With r2SCAN meta-GGA, we obtain for an isolated [110] wire in vacuum, 1.2 nm in diameter, of RhAl (space group Pm-3m) (36 atoms per repeat, as Al18Rh18) (remark: not checked against measurements) an excess energy over the bulk crystal (0 K) of 0.703 eV/atom and an excess energy per nominal surface area (0 K) of 2.56 J/m².
With PBEsol on rescaled r2SCAN geometries, we obtain for a free-standing 0.43 nm thick (0001) film of WC (space group P-6m2) (3 atomic layers, both faces W-terminated) (remark: not checked against measurements) an excess energy over the bulk crystal (0 K, surplus atoms referred to W metal) of 1.085 eV/atom and an excess energy per nominal surface area (0 K, surplus atoms referred to W metal) of 3.57 J/m².
With RPBE on rescaled r2SCAN geometries, we obtain for an unsupported (100) film with a thickness of 0.93 nm, made of Mo3Al (space group Pm-3n) (7 atomic layers, both faces Al/Mo-terminated) (remark: not checked against measurements) an excess energy over the bulk crystal (0 K, surplus atoms referred to Al metal) of 0.491 eV/atom and an excess energy per nominal surface area (0 K, surplus atoms referred to Al metal) of 2.37 J/m².
With r2SCAN meta-GGA, we obtain for a free-standing 1.52 nm diameter [110] nanowire of RuAl (space group Pm-3m) (58 atoms per repeat, as Al29Ru29) (remark: not checked against measurements; magnetic here, unlike the bulk, perhaps spuriously) an excess energy over the bulk crystal (0 K) of 0.599 eV/atom and an excess energy per nominal surface area (0 K) of 2.75 J/m².
Calculations on an isolated [110] wire in vacuum, 0.87 nm in diameter, of CoSi2 (space group Fm-3m) (18 atoms per repeat, as Co6Si12) with r2SCAN meta-GGA (remark: not checked against measurements) yield an excess energy over the bulk crystal (0 K) of 0.809 eV/atom and an excess energy per nominal surface area (0 K) of 2.26 J/m².
With r2SCAN meta-GGA, we obtain for an unsupported (001) film with a thickness of 0.56 nm, made of NiSi (space group Pnma) (8 atomic layers, both faces Si-terminated and cut 0.59 Å above the next Ni layer) (remark: not checked against measurements) an excess energy over the bulk crystal (0 K) of 0.539 eV/atom and an excess energy per nominal surface area (0 K) of 2.02 J/m².
Calculations on an isolated [100] wire in vacuum, 1.66 nm in diameter, of NiSi2 (space group Fm-3m) (90 atoms per repeat, as Ni30Si60) with r2SCAN meta-GGA (remark: not checked against measurements) yield an excess energy over the bulk crystal (0 K) of 0.280 eV/atom and an excess energy per nominal surface area (0 K) of 1.43 J/m².
Calculations on an isolated [100] wire in vacuum, 0.44 nm in diameter, of Mo (space group Im-3m) (3 atoms per repeat) with r2SCAN meta-GGA (remark: not checked against measurements; partly reconstructed from the ideal cut; magnetic here, unlike the bulk, perhaps spuriously) yield an excess energy over the bulk crystal (0 K) of 2.881 eV/atom and an excess energy per nominal surface area (0 K) of 3.21 J/m².
Calculations on a free-standing 0.49 nm diameter [110] nanowire of CuAl2 (space group I4/mcm) (11 atoms per repeat, as Al7Cu4) with PBEsol on rescaled r2SCAN geometries (remark: not checked against measurements; partly reconstructed from the ideal cut) yield an excess energy over the bulk crystal (0 K, surplus atoms referred to Cu metal) of 1.236 eV/atom and an excess energy per nominal surface area (0 K, surplus atoms referred to Cu metal) of 1.67 J/m².
Calculations on an isolated [110] wire in vacuum, 0.86 nm in diameter, of NiAl (space group Pm-3m) (20 atoms per repeat, as Al10Ni10) with r2SCAN meta-GGA (remark: not checked against measurements) yield an excess energy over the bulk crystal (0 K) of 0.813 eV/atom and an excess energy per nominal surface area (0 K) of 2.39 J/m².
Calculations on a free-standing 0.87 nm diameter [2-1-10] nanowire of Co (space group P63/mmc) (14 atoms per repeat) with GGA-PBEsol (remark: not checked against measurements) yield an excess energy over the bulk crystal (0 K) of 0.883 eV/atom and an excess energy per nominal surface area (0 K) of 2.96 J/m².
With RPBE on rescaled r2SCAN geometries, we obtain for an isolated [111] wire in vacuum, 0.61 nm in diameter, of Al3Sc (space group Pm-3m) (12 atoms per repeat, as Al9Sc3) (remark: not checked against measurements) an excess energy over the bulk crystal (0 K) of 1.083 eV/atom and an excess energy per nominal surface area (0 K) of 1.51 J/m².
With r2SCAN meta-GGA, we obtain for an unsupported (111) film with a thickness of 4.98 nm, made of Ag (space group Fm-3m) (21 atomic layers) (remark: not checked against measurements) an excess energy over the bulk crystal (0 K) of 0.039 eV/atom and an excess energy per nominal surface area (0 K) of 0.90 J/m².
Calculations on a free-standing 0.59 nm diameter [110] nanowire of RhSi (space group P213) (14 atoms per repeat, as Rh7Si7) with RPBE on rescaled r2SCAN geometries (remark: not checked against measurements) yield an excess energy over the bulk crystal (0 K) of 0.950 eV/atom and an excess energy per nominal surface area (0 K) of 1.70 J/m².
Calculations on an isolated [100] wire in vacuum, 1.06 nm in diameter, of Ta (space group Im-3m) (16 atoms per repeat) with RPBE on rescaled r2SCAN geometries (remark: not checked against measurements; run without spin, though it may be magnetic) yield an excess energy over the bulk crystal (0 K) of 1.004 eV/atom and an excess energy per nominal surface area (0 K) of 2.30 J/m².
With RPBE on rescaled r2SCAN geometries, we obtain for an unsupported (101) film with a thickness of 0.42 nm, made of IrSi (space group Pnma) (6 atomic layers, both faces Ir-terminated and cut 0.21 Å above the next Si layer) (remark: not checked against measurements; partly reconstructed from the ideal cut) an excess energy over the bulk crystal (0 K) of 0.707 eV/atom and an excess energy per nominal surface area (0 K) of 1.63 J/m².
With RPBE on rescaled r2SCAN geometries, we obtain for an isolated [110] wire in vacuum, 0.81 nm in diameter, of Rh (space group Fm-3m) (10 atoms per repeat) (remark: not checked against measurements) an excess energy over the bulk crystal (0 K) of 0.940 eV/atom and an excess energy per nominal surface area (0 K) of 2.15 J/m².
With RPBE on rescaled r2SCAN geometries, we obtain for a free-standing 0.49 nm thick (110) film of ZrN (space group Fm-3m) (3 atomic layers) (remark: not checked against measurements) an excess energy over the bulk crystal (0 K) of 0.759 eV/atom and an excess energy per nominal surface area (0 K) of 2.42 J/m².
Calculations on an unsupported (100) film with a thickness of 1.3 nm, made of TiSi (space group Pnma) (16 atomic layers, both faces Ti-terminated and cut 0.86 Å above the next Si layer) with r2SCAN meta-GGA (remark: not checked against measurements) yield an excess energy over the bulk crystal (0 K) of 0.349 eV/atom and an excess energy per nominal surface area (0 K) of 2.47 J/m².
With PBEsol on rescaled r2SCAN geometries, we obtain for an unsupported (101) film with a thickness of 0.59 nm, made of WSi2 (space group I4/mmm) (6 atomic layers, both faces Si-terminated and cut 0.99 Å above the next W layer) (remark: not checked against measurements) an excess energy over the bulk crystal (0 K) of 0.707 eV/atom and an excess energy per nominal surface area (0 K) of 2.51 J/m².
Calculations on an isolated [110] wire in vacuum, 0.57 nm in diameter, of TiN (space group Fm-3m) (8 atoms per repeat, as Ti4N4) with r2SCAN meta-GGA (remark: not checked against measurements; magnetic here, unlike the bulk, perhaps spuriously) yield an excess energy over the bulk crystal (0 K) of 1.143 eV/atom and an excess energy per nominal surface area (0 K) of 2.74 J/m².
With r2SCAN meta-GGA, we obtain for an unsupported (0001) film with a thickness of 1.88 nm, made of TaN (space group P-6m2) (13 atomic layers, both faces Ta-terminated) (remark: not checked against measurements; magnetic here, unlike the bulk, perhaps spuriously) an excess energy over the bulk crystal (0 K, surplus atoms referred to Ta metal) of 0.240 eV/atom and an excess energy per nominal surface area (0 K, surplus atoms referred to Ta metal) of 3.34 J/m².
With PBEsol on rescaled r2SCAN geometries, we obtain for an unsupported (0001) film with a thickness of 1.75 nm, made of MoP (space group P-6m2) (11 atomic layers, both faces P-terminated) (remark: not checked against measurements) an excess energy over the bulk crystal (0 K, surplus atoms referred to black P) of 0.142 eV/atom and an excess energy per nominal surface area (0 K, surplus atoms referred to black P) of 1.40 J/m².
Calculations on an isolated [100] wire in vacuum, 0.79 nm in diameter, of Al3Ti (space group I4/mmm) (D022 structure, 12 atoms per repeat, as Al9Ti3) with RPBE on rescaled r2SCAN geometries (remark: not checked against measurements) yield an excess energy over the bulk crystal (0 K) of 0.933 eV/atom and an excess energy per nominal surface area (0 K) of 1.84 J/m².
Calculations on a free-standing 0.66 nm thick (100) film of Nb (space group Im-3m) (4 atomic layers) with PBEsol on rescaled r2SCAN geometries (remark: not checked against measurements) yield an excess energy over the bulk crystal (0 K) of 0.959 eV/atom and an excess energy per nominal surface area (0 K) of 2.85 J/m².
Calculations on an unsupported (110) film with a thickness of 0.4 nm, made of CoAl (space group Pm-3m) (2 atomic layers) with RPBE on rescaled PBEsol geometries (remark: not checked against measurements) yield an excess energy over the bulk crystal (0 K) of 0.760 eV/atom and an excess energy per nominal surface area (0 K) of 2.09 J/m².
With r2SCAN meta-GGA, we obtain for an unsupported (112) film with a thickness of 0.43 nm, made of TaP (space group I4_1md) (4 atomic layers, unlike faces with the top one Ta-terminated) (remark: not checked against measurements) an excess energy over the bulk crystal (0 K) of 0.884 eV/atom and an excess energy per nominal surface area (0 K) of 1.95 J/m².
With r2SCAN meta-GGA, we obtain for an unsupported (110) film with a thickness of 2.24 nm, made of W (space group Im-3m) (10 atomic layers) (remark: not checked against measurements) an excess energy over the bulk crystal (0 K) of 0.314 eV/atom and an excess energy per nominal surface area (0 K) of 3.53 J/m².
Calculations on an isolated [100] wire in vacuum, 0.83 nm in diameter, of IrAl (space group Pm-3m) (12 atoms per repeat, as Al6Ir6) with r2SCAN meta-GGA (remark: not checked against measurements) yield an excess energy over the bulk crystal (0 K) of 1.041 eV/atom and an excess energy per nominal surface area (0 K) of 2.57 J/m².
With r2SCAN meta-GGA, we obtain for an isolated [110] wire in vacuum, 0.76 nm in diameter, of TiAl (space group P4/mmm) (indices of the four-atom cell, 8 atoms per repeat, as Al4Ti4) (remark: not checked against measurements; magnetic here, unlike the bulk, perhaps spuriously) an excess energy over the bulk crystal (0 K) of 1.077 eV/atom and an excess energy per nominal surface area (0 K) of 2.05 J/m².
With r2SCAN meta-GGA, we obtain for an isolated [110] wire in vacuum, 1.5 nm in diameter, of PtAl (space group P2_13) (84 atoms per repeat, as Al42Pt42) (remark: not checked against measurements; magnetic here, unlike the bulk, perhaps spuriously) an excess energy over the bulk crystal (0 K) of 0.490 eV/atom and an excess energy per nominal surface area (0 K) of 2.03 J/m².
Calculations on an unsupported (100) film with a thickness of 0.44 nm, made of CoSi (space group P2_13) (8 atomic layers, both faces Co/Si-terminated and cut 0.87 Å above the next Co/Si layer) with PBEsol on rescaled r2SCAN geometries (remark: not checked against measurements; the relaxation wasn't fully converged) yield an excess energy over the bulk crystal (0 K) of 0.671 eV/atom and an excess energy per nominal surface area (0 K) of 2.23 J/m².